Calculated properties

According to PBEsol, BaTa2Se2S4 (space group Cm) has a formation energy per atom of -1.05 eV atom⁻¹.
According to rMS-RPBEl, Ti3Rh2Pd (space group P4/mmm) (remark: doubtful: it includes the strain energy of another functional's geometry) has a formation energy per atom of -0.72 eV atom⁻¹.
According to mBEEF, Y3AsS2 (space group Immm) (remark: doubtful: it includes the strain energy of another functional's geometry) has a formation energy per atom of -2.05 eV atom⁻¹.
According to r2SCAN+rVV10, ZrPd2Cu (space group Pmmn) has a formation energy per atom of -0.62 eV atom⁻¹.
According to vdW-DF-cx, Zr2TiS6 (space group C2/m) has a formation energy per atom of -1.69 eV atom⁻¹.
At the PBEsol level, SnSe3 (space group P2_1/m) shows a formation energy per atom of -0.17 eV atom⁻¹.
According to SCAN+rVV10, germanium(IV) oxide (space group C2/m) (remark: doubtful: it includes the strain energy of another functional's geometry) has a formation energy per atom of -1.88 eV atom⁻¹. In the lab, GeO2 (phase not stated) shows a formation enthalpy of -580 kJ/mol (298 K).
According to r2SCAN+rVV10, Be2ZnCdSi4P8 (space group C2) (remark: doubtful: it includes the strain energy of another functional's geometry) has a formation energy per atom of -0.27 eV atom⁻¹.
According to PBEsol, MnCo5Ni4 (space group Pmmm) (remark: doubtful) has a formation energy per atom of 0.02 eV atom⁻¹.
At the r²SCAN level, MgZn3Hf4N8 (space group C2) shows a formation energy per atom of -1.26 eV atom⁻¹.
At the optB86b-vdW level, Pt3PdCo2Si6 (space group Pmm2) (remark: doubtful: it includes the strain energy of another functional's geometry) shows a formation energy per atom of -0.51 eV atom⁻¹.
According to r²SCAN, Pd6CuAl2 (space group Fmmm) has a formation energy per atom of -0.62 eV atom⁻¹.
According to LDA+SOC, HfZrCu3 (space group Cmcm) (remark: doubtful: it includes the strain energy of another functional's geometry) has a formation energy per atom of -0.13 eV atom⁻¹.
At the r²SCAN level, Ba3Sr2Ca (space group Pm) shows a formation energy per atom of 0.03 eV atom⁻¹.
At the r2SCAN+D3(BJ)-ATM level, Ti2Pd2Sn (space group R-3m) shows a formation energy per atom of -0.59 eV atom⁻¹.
At the SevenNet-l3i5 (machine-learned potential) level, PtCoGe (space group P3m1) shows a formation energy per atom of -0.21 eV atom⁻¹.